Calculated properties

HSE06 run on V_O defect in the interface region of a-La2O3 on a-SiO2, site in the amorphous SiO2 film, 4.6 Å off interface 2, CN = 2 (Si) (remark: one site in one model; shallow levels aren't counted; the defect moves or rebonds away from this site) finished: stable charge with the Fermi level at the VBM of amorphous La2O3 = 2 e, stable charge with the Fermi level at the CBM of amorphous La2O3 = -2 e